Computed values

Within RPBE//r²SCAN+rVV10, the removal of one surface atom as H2O(g) on fluorinated anatase TiO2(101), with 5.2 terminal F and 5.2 bridging F per nm², after adsorbing 1.7 HF per nm² (1.16 nm² cell) (remark: not checked against measurements; a rebuilt layer, which a real surface needn't reach; an upper bound) is found to have an energy of removal at the most favourable site found, using surface ligands where any are needed of 0.50 eV.
Within RPBE on rescaled r²SCAN geometries, the Ti-N pair (Ti on Rh's site and interstitial N) in Rh (Fm-3m) (108-site supercell) (remark: not checked against measurements; the interaction reaches far, so further shells and periodic images may matter; only an order of magnitude, with no vibrational entropy) is found to have a log₁₀ K_pair at 100 °C (dilute-limit equilibrium ratio of pair concentration to the product of isolated-solute concentrations, all per host atom) of 5.6 and a log₁₀ K_pair at 400 °C (dilute-limit equilibrium ratio of pair concentration to the product of isolated-solute concentrations, all per host atom) of 3.5.